Calculated properties

formula; case; functional; remark; result
monoclinic (P21/c) Hf0.5Zr0.5O2 with Gd on 6.25% of the cation sites and compensating vacancies on 1.56% of the O sites; stress-free, one quasi-random Hf15Zr15Gd2O63 cell; HSE06; not checked against measurements; tr(ε∞)/3 4.32
gaseous ZrMeCl3; name: trichloro(methyl)zirconium; ωB97X-D3(BJ); -; "zero-point vibrational energy 1.040 eV; minimum harmonic frequency ω_min 94 cm-1; highest ν_harm 3126 cm-1"
monoclinic arsenic(III) selenide; As-site Sn (SnAs), site 4e (3 × Se, mean bond length 2.42 Å); r²SCAN+rVV10; -; "net atomic charge of Sn from Bader analysis, defect charge state +1 1.21 e; net atomic charge of Sn from Bader analysis, defect charge state 0 1.02 e; net atomic charge of Sn from Bader analysis, defect charge state -1 0.88 e"
Ca-doped monoclinic Hf0.5Zr0.5O2 (P21/c) with 3.12% of cation sites doped, charge-compensating O vacancies on 1.56% of O sites and uncompensated O vacancies on a further 3.12%; zero pressure, one Zr16Hf15CaO61 SQS; r²SCAN+rVV10; -; "mean Born effective charge on Ca atoms 2.81 e; mean Born effective charge on Hf atoms 5.20 e; mean Born effective charge on Zr atoms 4.96 e; mean Born effective charge on O atoms -2.63 e"
silicon (amorphous, hydrogenated, 10 at.% H, cell formula H12Si108); reaction Si-Si + H2O → Si-OH + H-Si of one molecule with one Si-Si bond, at one 2.45 Å bond picked for a low transition state, with the attacked Si bonded to 1 H and 3 Si, and the leaving Si to 4 Si at angles of 109°, 119° and 122° to the bond; rev-vdW-DF2 on r²SCAN+rVV10 geometries; "barely checked against measurements; a learned potential made the glass; probably about 0.2 eV too low, to judge by coupled cluster on molecules"; transition-state energy above the molecule's lowest state beside the bond 1.19 eV
gas-phase dissociative attachment (e + Ni(N2) → N2 + Ni⁻); -; ωB97M-V//ωB97X-D3(BJ); "not checked against measurements; unsure, as CCSD(T) disagrees"; Eth (thermochemical, 0 K) -0.83 eV
clean (0001) facet of Ru; "HfCl4 adsorbed on a full inhibitor layer of methanethiol (bound by MeSH → CH3S* + ½ H2; 6.3 per nm²), less one molecule per cell,, 1.57 nm² supercell, gas pressure 10 Pa"; transition-state theory on r²SCAN+rVV10; "not checked against measurements; with estimated vibrations"; log10 of the equilibrium fractional coverage by the intact molecule at 250 °C, ignoring reactions 0.0
F-doped Σ5 (001) twist grain boundary in bcc Mo; substitutional at a Mo site 0.2 Å from the GB plane, one solute per 0.99 nm²; r2SCAN; "this method missed its lab check; the solute relaxes over 1 Å off that site"; segregation energy ΔE_seg from a bulk Mo substitutional site (negative if bound) -2.23 eV
SiF4 adsorption on clean P4_2/mnm TiO2(110); intact molecule, surface coverage 0.87 nm^-2; r²SCAN+rVV10; at best metastable, as a reacted form is lower in r2SCAN+rVV10; "q_ads (Bader, net) 0.00 e; vacuum level shift upon adsorption -0.37 eV"
a-InGaZnO4; reaction Ga-O + H2 → Ga-H + H-O of one molecule with one Ga-O bond, at one 2.13 Å bond picked for a low transition state, with the attacked Ga bonded to 5 O, and the leaving O to 2 Zn, 1 In and 1 Ga at angles of 93°, 121° and 129° to the bond; PBE0-D3(BJ) on r²SCAN+rVV10 geometries; a learned potential made the glass; "calculated Eg(Γ) before the molecule arrives 3.42 eV; calculated cell bandgap at the Γ point with the molecule adjacent, prior to reaction 3.53 eV"
Si36F8O68 model of FSG (SiOF) containing 7 atom % F; reaction Si-F + NH3 → Si-NH2 + HF of one molecule with one Si-F bond, at one typical bond of length 1.58 Å, where the Si under attack is bound to F at 1.58 Å and three O at 1.60, 1.62 and 1.62 Å, and the departing F to 1 Si; r²SCAN on r²SCAN+rVV10 geometries; "not checked against measurements; the glass is a bond-switching model"; insertion energy of the intact molecule from the gas phase to a site beside the bond in the empty glass -0.24 eV
parallel bilayer of H-WTe2 on H-MoTe2 in AbA BcB stacking; stacking sequence read from the bottom up, capital letters denote anions, lattice-matched by strain; HSE06-D3(BJ) on r²SCAN+rVV10 geometries; not checked against measurements; electrostatic potential step Δφ across the slab (vacuum above minus below) -20.5 mV